compound; system; theory; e²qQ/h of ²⁷Al [MHz]; net unpaired spin inside the atomic Voronoi polyhedron [electrons]
AlN; pair made of an Al vacancy and a Zr dopant on an Al site (V_{Al}–Zr_{Al}), charge -1, spin 1/2, about C1 symmetry, nucleus: Al with 4 N at 1.88 to 1.90 Å, 4.6 Å from the atom with the most spin; PBEsol on HSE06 geometries; 2.23; 0.004